| Formula | Symmetry | Case | Theory | Remark | Result |
|---|---|---|---|---|---|
| monoclinic hafnium dioxide | P21/c | complex of a hydrogen interstitial defect and nitrogen replacing oxygen (H(i)–N(O)), O site, CN = 3 (Hf), d_avg = 2.08 Å, M = 1 μB (q = +3), 0 μB (q = +2), metastable at q = +2 | HISS | one charge is never the lowest (negative U); it has rearranged away from the named sites; the pair isn't bound at some charges; the host also self-traps holes; such barriers missed their lab check, and real ones can be far lower | classical capture barrier from the configuration-coordinate curves (hole capture at charge +2) 0.09 eV; Marcus capture barrier (hole capture at charge +2) 0.17 eV |
| 4H-carborundum | - | fluorine replacing carbon (F(C)), at the k site of the C sublattice, magnetization 0 μB (charge state +3) and 1 μB (charge state +2), metastable geometry in charge state +3 | DD-r²SCAN | one charge is never the lowest (negative U); such barriers missed their lab check, and real ones can be far lower | classical capture barrier from the configuration-coordinate curves (hole capture at charge +2) 0.11 eV; Marcus capture barrier (hole capture at charge +2) 0.18 eV |
| wurtzite gallium(III) nitride | - | complex of a vacant gallium site and manganese replacing gallium (Va(Ga)–Mn(Ga)), net spin moment: 3 μB for charge -2, 4 μB for charge -3 | HISS | a lower electronic state was found; such barriers missed their lab check, and real ones can be far lower | classical capture barrier from the configuration-coordinate curves (electron capture at charge -2) 0.39 eV; Marcus capture barrier (electron capture at charge -2) 0.38 eV; Marcus capture barrier (hole capture at charge -3) 1.07 eV |
| hexagonal La2O3 | P-3m1 | Al on La's site, net spin 0 μB at charge 0 and 1 μB at charge -1 | HSE06 | depends on the cell's size; such barriers missed their lab check, and real ones can be far lower | classical capture barrier from the configuration-coordinate curves (electron capture at charge 0) 0.07 eV |
| β-trisilicon tetranitride | - | complex of a vacant nitrogen site and magnesium replacing silicon (Va(N)–Mg(Si)), N site with 3 Si ligands, mean bond length 1.73 Å, net spin moment 0 μB when the charge is +1 and 1 μB when it is 0 | DD-r²SCAN | one charge is never the lowest (negative U); from an extrapolated curve; such barriers missed their lab check, and real ones can be far lower | classical capture barrier from the configuration-coordinate curves (electron capture at charge +1) 0.87 eV; classical capture barrier from the configuration-coordinate curves (hole capture at charge 0) 0.03 eV |
| alpha-quartz silicon dioxide | - | complex of tin replacing silicon and magnesium replacing silicon (Sn(Si)–Mg(Si)), net spin moment: 0 μB for charge 0, 1 μB for charge -1 | DD-r²SCAN | it has rearranged away from the named sites; a lower electronic state was found; one vibration describes it poorly; the carrier changes its orbital on the way; from an extrapolated curve; such barriers missed their lab check, and real ones can be far lower | classical capture barrier from the configuration-coordinate curves (electron capture at charge 0) 0.09 eV |
| diamond cubic elemental silicon | Fd-3m | rhenium at a substitutional site (Re(Si)), net spin moment: 1 μB for charge 0, 0 μB for charge -1 | HISS | from an extrapolated curve; such barriers missed their lab check, and real ones can be far lower | classical capture barrier from the configuration-coordinate curves (hole capture at charge -1) 2.28 eV |
| monoclinic ZrO2 | P21/c | vacancy of Zr, net spin 1 μB at charge -1 and 0 μB at charge -2, in a metastable form at charge -1 | r2SCAN | one charge is never the lowest (negative U); the host also self-traps holes; from an extrapolated curve; such barriers missed their lab check, and real ones can be far lower | classical capture barrier from the configuration-coordinate curves (hole capture at charge -2) 0.00 eV; Marcus capture barrier (hole capture at charge -2) 0.00 eV |
| beta-gallia | - | vacant gallium site (Va(Ga)), Ga site, CN = 4 (O), d_avg = 1.84 Å, M = 2 μB (q = -1), 1 μB (q = -2), metastable at q = -1 | DD-r²SCAN | one charge is never the lowest (negative U); the host also self-traps holes; from an extrapolated curve; such barriers missed their lab check, and real ones can be far lower | classical capture barrier from the configuration-coordinate curves (hole capture at charge -2) 0.22 eV |
| alpha-aluminium oxide | - | iridium replacing aluminum (Ir(Al)), net spin moment: 3 μB for charge +3, 2 μB for charge +2 | DD-r²SCAN | such barriers missed their lab check, and real ones can be far lower | classical capture barrier from the configuration-coordinate curves (hole capture at charge +2) 0.00 eV; Marcus capture barrier (hole capture at charge +2) 0.00 eV |